compound, symmetry, case, method, remark, result
theta-aluminum oxide, -, "oxygen vacancy complexed with nitrogen replacing oxygen (V(O)–N(O)), charge 0, spin 1/2, on the O site with 3 Al at a mean 1.83 Å and the O site with 4 Al at a mean 1.93 Å, about Cs symmetry, nucleus: Al with 4 O at 1.87 to 1.95 Å and 1 N at 1.89 Å, 3.43 Å from the atom with the most spin, mean of 2 alike", DD-PBE0 on HSE06 geometries, this charge is never the stable one, ²⁷Al quadrupolar coupling constant -13.2 MHz; spin-up minus spin-down electron count in the atom's Voronoi cell 0.090 electrons
monoclinic ZrO2, P21/c, "Al on Zr's site next to Ge on Zr's site, in its lowest form at each charge", r2SCAN meta-GGA, not checked against measurements, "relaxation volume for q = -1, EF at the VBM -3.3 Å³; relaxation volume in charge state -1 with the Fermi level at the conduction band minimum -3.4 Å³; ∂E^f/∂ε_biax, (001) plane, tensile ε > 0, q = -1, EF = VBM 290 meV/%; formation energy strain slope, uniaxial tension ∥ [100], q = -1, EF − E_VBM = 0 0 meV/%"
Ta(110) + 7.3 F nm⁻² (terrace), -, "etch step *TaOF + *F → TaOF2(g) (the Ta is an adatom, and takes F from the terrace), 1.23 nm² slab cell", r2SCAN+rVV10, not checked against measurements, E_rxn to the adsorbed product state 0.28 eV
CH3CH(CH3)NC(CH3)N adsorbed on Al/Ni-terminated NiAl(110) precovered with 12.8 Al per nm², -, 0.94 nm² cell, rev-vdW-DF2, the surface itself rearranges, net adsorbate charge (Bader partitioning of the electron density) -1.79 e; adsorption-induced work function shift Δφ -1.24 eV; ω_max of the adsorbate (harmonic) 3042 1/cm
the reaction CHCC* → CH* + C2* on Al/Cu-terminated θ-CuAl2(101), -, -, harmonic transition-state theory on r2SCAN+rVV10//rev-vdW-DF2, the same calculation in rev-vdW-DF2 missed its lab check on barriers; the surface itself rearranges, "log₁₀ of the forward rate constant kf (s⁻¹) at 200 °C -1.2; log₁₀ of the forward rate constant kf (s⁻¹) at 300 °C 1.2; log₁₀ of the forward rate constant kf (s⁻¹) at 400 °C 3.0; log10 of the reverse rate coefficient in s⁻¹ per surface site at 300 °C, for unit coverages of the reacting species 8.3"
hydrogen interfacial diffusion at the coincidence-lattice interface of Mo(110) against Ta-terminated WC-type TaN(0001), -, "15:14 heterointerface supercell, azimuthal angle 0.4°, misfit strain of 1.4% and -0.7% accommodated in TaN", DFT (PBEsol), the same calculation in r2SCAN missed its lab check; an idealized interface, segregation energy from the energetically most favorable site in bulk molybdenum (negative if exothermic) -0.85 eV
"Mg-Hf co-doped h-BN-like AlN (16.7% Mg, 16.7% Hf of cation sites), constrained to be planar", -, "lattice-matched in plane to wurtzite (0001), biaxially strained by +2%, one SQS supercell (Al32Mg8Hf8N48)", DFT-LDA, not checked against measurements, ΔE relative to the wurtzite film 101.5 meV per formula unit
trimolybdenum silicide (Mo3Si), "Pm-3n, No. 223", "Cr3Si-type, (011)[100] shear, other stress components relaxed", r2SCAN meta-GGA, -, separation of the molybdenum–silicon neighbours most extended by the load when sheared to 17.5% strain 2.899 Å; separation of the molybdenum–silicon neighbours most extended by the load when sheared to 21% strain 2.939 Å; separation of the molybdenum–silicon neighbours most extended by the load when sheared to 24.5% strain 2.978 Å
layered hexagonal (held flat) Al0.75Sc0.25N with Si on 6.25% of the cation sites and compensating vacancies on 2.08% of the cation sites, -, "clamped to the wurtzite phase's (0001) plane at -1% biaxial strain, one quasi-random Al32Sc12Si3N48 cell", DFT-LDA, not checked against measurements, unit-cell parameter a 3.162 Å; lattice parameter c 4.474 Å
amorphous In-Ga-Zn oxide (In:Ga:Zn = 1:3:6), -, "O atom (neighbours Ga at 1.83 Å (which has 4 O), Zn at 1.93 Å (4 O), Zn at 1.93 Å (4 O)), defect-free, quenched sample 7, 1 eV broadening, energy scale calibrated to ZnO's measured peak", r2SCAN with a full core hole, such values missed their lab check; a learned potential made the glass, X-ray absorption onset E_onset at the O K edge (0.25 Mb criterion) 532.20 eV; O K-edge XAS centroid (528–548 eV) 538.67 eV; O K-edge XANES peak energy (peak 1 of 2) 534.1 eV; energy of the 2nd of 2 peaks in the O K-edge XANES 537.3 eV
amorphous InGaZnO4 of low density (5.24 g/cm³), -, "O atom (bonded to 2 In and 1 Zn; to 3 In and 1 Zn without the defect; 3.25 Å from the defect) at interstitial H (charge +1; as a hydroxyl; nearest metals Zn at 2.5 Å, In at 2.7 Å, Zn at 3.0 Å, Zn at 3.1 Å and Ga at 3.4 Å)", r2SCAN meta-GGA, "not checked against measurements; a learned potential made the glass; includes a lasting rearrangement of the glass; without the cell's charged background, about 0.2 eV higher per unit of positive charge; with the core hole its sign may differ", "O 1s BE shift (initial state only) vs. mean O BE of the defect-free film -0.58 eV; O 1s binding energy shift without final-state effects, relative to the same atom in the absence of the defect -0.10 eV"
amorphous In-Zn oxide (In:Zn = 1:5), -, "O atom (bonded to 4 Zn; 3.86 Å from the defect) at an O vacancy holding two H (charge +2; as one H on metal and a hydroxyl; the missing O was bonded to 4 Zn; nearest metals Zn at 1.7 Å, Zn at 2.0 Å, Zn at 2.2 Å, Zn at 2.6 Å and In at 3.1 Å)", r2SCAN meta-GGA, "not checked against measurements; a learned potential made the glass; includes a lasting rearrangement of the glass; without the cell's charged background, about 0.2 eV higher per unit of positive charge; with the core hole its sign may differ", "O 1s BE shift (initial state only) vs. mean O BE of the defect-free film 0.13 eV; O 1s binding energy shift without final-state effects, relative to the same atom in the absence of the defect 0.13 eV"